Simulation summary

Within RPBE//rev-vdW-DF2, cyclo[C(CH3)(SiH3)CHCHCHCH]* → cyclo[C(CH3)(SiH2)CHCHCHCH]* + H* on Si-terminated PtSi(011) (b < a < c) (remark: not checked against measurements) is found to have a reaction energy with each species adsorbed separately of -1.15 eV.

the gas-phase reaction Ge(NH2)4 → Ge(NH2)3 + NH2 was studied in CCSD(T)//PBE0-D3(BJ) (remark: not checked against measurements), where its reaction enthalpy for bond cleavage at 298 K equals 375.2 kJ mol⁻¹.

Within BEEF-vdW + harmonic transition-state theory on rescaled rev-vdW-DF2 geometries and vibrations, inward hopping of H at the Cu (111) facet (the most weakly bound atom of an adsorbed layer of 15.8 H atoms/nm² (8 per cell), with the others left on the surface, from its most stable site up to 2.15 Å deep to that 2.15 to 4.3 Å deep, no tunneling) (remark: not checked against measurements; metastable, as a structure with another adatom moved lies lower; the saddle leads to a state with another adatom moved) is found to have a log₁₀ k (T = 200 °C, k in s⁻¹) of 10.6, a log₁₀ k (T = 300 °C, k in s⁻¹) of 11.0 and a log₁₀ k (T = 400 °C, k in s⁻¹) of 11.3.

perovskite SrTiO3 with 2 Na for Sr and 1 O vacancy in 4 formula units (lowest arrangement found, stress-free, space group Cm, pseudocubic axes a ≤ b ≤ c) was studied in PBEsol on r2SCAN+rVV10 geometries (remark: not checked against measurements), where its a-axis Born effective charge averaged over the Na atoms equals 1.05 e, its average Z*bb(Na) equals 1.02 e, its average Born effective charge of Na along the c axis equals 1.16 e, its a-axis Born effective charge averaged over the Sr atoms equals 2.44 e, its average Z*bb(Sr) equals 2.65 e and its average Born effective charge of Sr along the c axis equals 2.53 e.

Within ωB97M-V//ωB97X-D3(BJ), gaseous ZrCp(NMe2) (name: (cyclopentadienyl)(dimethylamido)zirconium) (remark: not checked against measurements; a ground state's spin is unsure) is found to have an adiabatic electron affinity of 0.22 eV and a vertical electron detachment energy of the anion of 0.23 eV.

atomic Br adsorbed on Al-terminated γ-TiAl(110) was studied in rev-vdW-DF2 (remark: this method missed its lab check), where its energy of adsorption (negative = exothermic) equals -3.12 eV and its formation energy (reference species: HBr(g), H2(g)) equals -1.44 eV.

Within DFT-HSE06, Y adatom on a freestanding 2H-MoSe2 monolayer (remark: the same atoms are lower as another defect; such sites, shapes and spins missed their lab check) is found to have a height of the Y atom above the outermost atomic plane (q = -1) of 1.89 Å and a Bader charge on Y (q = -1) of 1.11 e.

Within r2SCAN with semicore states, an O atom (bonded to 2 In and 1 Zn at 1.89 to 2.05 Å) in amorphous InGaZnO4 (cooled at 270 K/ps) (defect-free, quenched sample 2) (remark: such values missed their lab check; a learned potential made the glass) is found to have a ¹⁷O quadrupolar coupling constant C_Q of 5.64 MHz.

Within transition-state theory on r2SCAN+rVV10, the reaction Ge-S + H2O → Ge-OH + H-S of one molecule with one Ge-S bond in GeS2 (amorphous) (at one 2.22 Å bond picked as typical, with the attacked Ge bonded to 4 S, and the leaving S to 2 Ge at an angle of 100° to the bond) (remark: not checked against measurements; a learned potential made the glass; rough, as the saddle's unstable mode wasn't resolved; a higher saddle may lie on the way; no tunnelling or back reaction) is found to have a log10 of the pre-exponential factor in s⁻¹ at 25 °C, including the zero-point contribution of 13.1, a log10(k/s⁻¹) at 400 °C, with the molecule already next to the bond of 4.6, a log10(r/s⁻¹) for the per-bond rate r at 400 °C and an equilibrium gas pressure of 1 bar of -1.0, a log10 of the pre-exponential factor in s⁻¹ at 400 °C, including the zero-point contribution of 12.3, a log10(k/s⁻¹) at 900 °C, with the molecule already next to the bond of 7.6 and a log10(r/s⁻¹) for the per-bond rate r at 900 °C and an equilibrium gas pressure of 1 bar of 1.4.

ZnO (P63mc) with In on 2.78% of the Zn sites (1.2×10²¹ cm⁻³) (periodic array of neutral dopants, at the undoped r2SCAN lattice, no spin-orbit coupling) was studied in LAK on r2SCAN geometries (remark: not checked against measurements), where its EF − EC equals 1.152 eV.

gaseous Zr(vinyl)4 (name: tetravinylzirconium) was studied in binary-encounter-Bethe (BEB) theory on Hartree-Fock orbitals with an ωB97M-V threshold (remark: not checked against measurements; Hartree-Fock's electronic state may differ from DFT's), where its ⟨σ_ion v⟩ for Maxwellian electrons at kT_e = 2 eV equals 9.6e-16 m³/s, its ⟨σ_ion v⟩ for Maxwellian electrons at kT_e = 3 eV equals 6.9e-15 m³/s, its ⟨σ_ion v⟩ for Maxwellian electrons at kT_e = 5 eV equals 3.9e-14 m³/s and its ⟨σ_ion v⟩ for Maxwellian electrons at kT_e = 10 eV equals 1.9e-13 m³/s.

N_O in amorphous In-Ga-Zn-O (In:Ga:Zn = 1:4:1) (at an O site originally bonded to Ga at 1.91 Å, Zn at 1.92 Å, In at 2.44 Å, Fermi level at the conduction band minimum, against ½N2 and ½O2) was studied in DFT-r2SCAN (remark: a learned potential made the glass; not checked against measurements, and a related check on crystals missed; one site in one model), where its formation energy of the defect in the +1 charge state equals 5.29 eV and its formation energy of the defect in the -1 charge state equals 3.57 eV.

Within B2GP-PLYP-D3(BJ)//ωB97X-D3(BJ), the gas-phase dissociative ionization e⁻ + FeCl(CO)4 → FeCl(CO)3⁺ + CO + 2 e⁻ (remark: not checked against measurements) is found to have a thermochemical threshold at 0 K of 9.54 eV.

Within PBEsol ΔSCF on r2SCAN+rVV10 geometries, a surface Zr atom (bonded to 6 O, and to Cl of the adsorbate; 1.3 Å below the adsorbate-free surface's top heavy atom; one of 4 alike) beside reacted Si2Cl6 (split into Cl4Si2 (on O and Zr) and 2 × Cl (on Zr)) on bare monoclinic ZrO2(-111) (coverage 0.75 per nm²) (remark: its lab check passed, but had no case like this; its calibration, in a metal, may not carry over; other products may be lower; less sure for a transition metal in a compound) is found to have a Zr 3d5/2 binding energy (referenced to the vacuum level of the adsorbate-free surface, calibrated to one measured line) of 186.39 eV.

Within DFT-PBEsol, ferroelectric orthorhombic (Pca2_1) HfO2 with 4.69% uncompensated oxygen vacancies (per O site) (stress-free, Hf32O61 cell) (remark: not checked against measurements) is found to have a bulk modulus K (VRH) of 205 GPa and a Hill shear modulus, GH of 109 GPa.

F on O's site in amorphous In-Ga-Zn oxide (In:Ga:Zn = 1:2:1) (at an O site originally bonded to Ga at 1.84 Å, Zn at 1.92 Å, In at 2.10 Å) was studied in HISS (remark: a learned potential made the glass; not checked against measurements; one site in one model), where its ΔE for filling V_O with ½F2 (q = 0 → +1, EF = E_CBM, negative if favorable) equals -4.52 eV and its ΔE for filling V_O with ½F2 (q = +2 → +1, EF = E_CBM, negative if favorable) equals -5.06 eV.